Compound & Symmetry & Case & Method & Remark & Result \\
\hline
TiMnO₄ (100) surface & No. 119 & d_slab = 3.7 Å & PBEsol+DMFT & - & largest local d moment surviving at long times in the paramagnet 2.893 μB; maximum instantaneous local moment of a d shell 3.117 μB \\
Pd₅Ni & No. 155 & - & PBEsol+DMFT & - & largest local d moment surviving at long times in the paramagnet 0.833 μB; maximum instantaneous local moment of a d shell 1.052 μB \\
orthorhombic LaTaO₄ & - & Rh_{Ta} defect, x_Rh = 25% & r²SCAN+rVV10 & - & net μ_spin per cell 2 μB; largest atomic spin magnetic moment 0.948 μB \\
Ge9C & Imm2 & - & DFT-PBEsol & - & density of electronic states g(E) within roughly 0.2 eV on either side of the Fermi level 0.056 states/eV per atom \\
CoCl₃ & No. 12 & Ir_{Co} defect, substitution level 1/8 & r²SCAN+rVV10 & - & calculated max. energy gap near E_F 1.279 eV; calculated E_LUMO − E_HOMO 1.279 eV \\
Mg₃Ag₂Al₇ & No. 166 & Sn_{Al} defect (7-fold site), substitution level 1/28 & HSEsol & doubtful & density of electronic states g(E) within roughly 0.4 eV on either side of the Fermi level 0.274 states/eV per atom \\
ordered GaP₀.₆Sb₀.₄ (010) surface & No. 44 & d_slab = 10.1 Å & MS-B86bl & - & IP 4.61 eV \\
CaYZn₁₀ & No. 47 & Hg_{Zn} defect (site 2 of 5), substitution level 1/20 & MS-B86bl & - & density of electronic states g(E) within roughly 0.4 eV on either side of the Fermi level 0.311 states/eV per atom \\
Sc₂HfIr₂ (11-20) surface & No. 164 & d_slab = 8.9 Å & DFT-PBEsol & - & density of electronic states g(E) within roughly 0.2 eV on either side of the Fermi level 0.839 states/eV per atom \\
Sc₂NiIn₂Sn₄ (100) surface & No. 65 & d_slab = 4.2 Å & HISS & - & work function 4.35 eV \\
Na3NbSe4 & I-43m & neutral Se vacancy, 32-atom cell & PBEsol+DMFT & - & largest local d moment surviving at long times in the paramagnet 1.387 μB; maximum instantaneous local moment of a d shell 2.001 μB \\
ZrS & P4/nmm & (100) surface, 16.1 Å film & MS1 & - & work function 3.17 eV \\